With HSE06+SOC, we obtain for holes in CaSnO3 (space group Cmcm) a S (600 K, doping 1e+18 cm⁻³) of 852 μV/K, a S (600 K, doping 1e+19 cm⁻³) of 654 μV/K, a S (600 K, doping 1e+20 cm⁻³) of 456 μV/K and a S (600 K, doping 1e+21 cm⁻³) of 261 μV/K.
With HSE06+SOC, we obtain for free holes in AlMnSi (space group Pnma) a S (600 K, doping 1e+18 cm⁻³) of 717 μV/K, a S (600 K, doping 1e+19 cm⁻³) of 519 μV/K, a S (600 K, doping 1e+20 cm⁻³) of 324 μV/K and a S (600 K, doping 1e+21 cm⁻³) of 150 μV/K.
With r²SCAN+SOC, we obtain for holes in Bi4GeTe6S (space group P-3m1) (remark: The undoped crystal's own electrons and holes change the coefficient by 10 μV/K or more up to 10¹⁹ per cm³ at 300 K, up to 10²⁰ at 600 K and up to 10²⁰ at 900 K, and the second set's often at heavier doping and lower temperature too. Those values, of which some even have their sign reversed, hang on the gap, and on giving electrons and holes the same relaxation time. r2SCAN can close a real gap. HSE06 gives these bands a gap of 0.06 eV) a S (600 K, doping 1e+18 cm⁻³) of -7 μV/K and a S (600 K, doping 1e+19 cm⁻³) of 46 μV/K.
Calculations on electrons as charge carriers in ZnLa$_{6}$Ge$_{2}$S$_{14}$ (space group P3) with HSE06+SOC yield a S (600 K, doping 1e+21 cm⁻³) of -64 μV/K.
With HSE06+SOC, we obtain for free holes in InHgPSe (space group R3m) a S (600 K, doping 1e+18 cm⁻³) of 545 μV/K, a S (600 K, doping 1e+19 cm⁻³) of 361 μV/K, a S (600 K, doping 1e+20 cm⁻³) of 194 μV/K and a S (600 K, doping 1e+21 cm⁻³) of 80 μV/K.
Calculations on free holes in AuCa$_{2}$N (space group Cmcm) with r²SCAN+SOC (remark: The undoped crystal's own electrons and holes change the coefficient by 10 μV/K or more up to 10²⁰ per cm³ at 300 K, up to 10²⁰ at 600 K and up to 10²¹ at 900 K, and the second set's often at heavier doping and lower temperature too. Those values, of which some even have their sign reversed, hang on the overlap, and on giving electrons and holes the same relaxation time. r2SCAN can close a real gap. HSE06 gives these bands no gap) yield a S (600 K, doping 1e+18 cm⁻³) of 2 μV/K.
Calculations on electrons as charge carriers in pyrochlore Hf$_{2}$La$_{2}$O$_{7}$ with HSE06+SOC yield a S (600 K, doping 1e+18 cm⁻³) of -781 μV/K, a S (600 K, doping 1e+19 cm⁻³) of -583 μV/K, a S (600 K, doping 1e+20 cm⁻³) of -386 μV/K and a S (600 K, doping 1e+21 cm⁻³) of -195 μV/K.
With HSE06+SOC, we obtain for holes in Cu2O3 (space group Fdd2) (remark: The holes are so heavy that they may hop rather than move in bands, which the calculation assumes) a S (600 K, doping 1e+18 cm⁻³) of 862 μV/K, a S (600 K, doping 1e+19 cm⁻³) of 663 μV/K, a S (600 K, doping 1e+20 cm⁻³) of 465 μV/K and a S (600 K, doping 1e+21 cm⁻³) of 268 μV/K.
With HSE06+SOC, we obtain for holes in Bi6GeSe10 (space group R-3m) a S (600 K, doping 1e+18 cm⁻³) of 14 μV/K.
Calculations on free holes in BiSb$_{3}$Te$_{6}$ (space group R3m) with r²SCAN+SOC (remark: The undoped crystal's own electrons and holes change the coefficient by 10 μV/K or more up to 10¹⁹ per cm³ at 300 K, up to 10¹⁹ at 600 K and up to 10²⁰ at 900 K, and the second set's often at heavier doping and lower temperature too. Those values hang on the gap, and on giving electrons and holes the same relaxation time. r2SCAN usually makes a gap too narrow. HSE06 gives these bands a gap of 0.13 eV) yield a S (600 K, doping 1e+21 cm⁻³) of 46 μV/K.
Calculations on free holes in Ge$_{2}$Sb$_{2}$Se$_{5}$ (space group P$\bar{3}$m1) with r²SCAN+SOC (remark: The undoped crystal's own electrons and holes change the coefficient by 10 μV/K or more up to 10¹⁸ per cm³ at 600 K and up to 10¹⁹ at 900 K, and the second set's often at heavier doping and lower temperature too. Those values hang on the gap, and on giving electrons and holes the same relaxation time. r2SCAN usually makes a gap too narrow. HSE06 gives these bands a gap of 0.38 eV) yield a S (600 K, doping 1e+21 cm⁻³) of 92 μV/K.
Calculations on electrons as charge carriers in ordered BiSbTe$_{1.5}$Se$_{1.5}$ (space group R3m) with r²SCAN+SOC (remark: The undoped crystal's own electrons and holes change the coefficient by 10 μV/K or more up to 10¹⁹ per cm³ at 300 K, up to 10¹⁹ at 600 K and up to 10²⁰ at 900 K, and the second set's often at heavier doping and lower temperature too. Those values, of which some even have their sign reversed, hang on the gap, and on giving electrons and holes the same relaxation time. r2SCAN usually makes a gap too narrow. HSE06 gives these bands a gap of 0.06 eV) yield a S (600 K, doping 1e+18 cm⁻³) of 45 μV/K and a S (600 K, doping 1e+19 cm⁻³) of -18 μV/K.
With HSE06+SOC, we obtain for free holes in 2H-GaS a S (600 K, doping 1e+21 cm⁻³) of 57 μV/K.
Calculations on free holes in BaI$_{2}$O$_{6}$ (space group C2/c) with HSE06+SOC yield a S (600 K, doping 1e+18 cm⁻³) of 738 μV/K, a S (600 K, doping 1e+19 cm⁻³) of 540 μV/K, a S (600 K, doping 1e+20 cm⁻³) of 343 μV/K and a S (600 K, doping 1e+21 cm⁻³) of 155 μV/K.
With r²SCAN+SOC, we obtain for electrons as charge carriers in MgSb$_{4}$Te$_{7}$ (space group P$\bar{3}$m1) (remark: The undoped crystal's own electrons and holes change the coefficient by 10 μV/K or more up to 10¹⁸ per cm³ at 300 K, up to 10¹⁹ at 600 K and up to 10¹⁹ at 900 K, and the second set's often at heavier doping and lower temperature too. Those values hang on the gap, and on giving electrons and holes the same relaxation time. r2SCAN can close a real gap. HSE06 gives these bands a gap of 0.12 eV) a S (600 K, doping 1e+18 cm⁻³) of -33 μV/K.
Calculations on electrons as charge carriers in Zn$_{7}$P$_{10}$ (space group Fdd2) with r²SCAN+SOC yield a S (600 K, doping 1e+21 cm⁻³) of -82 μV/K.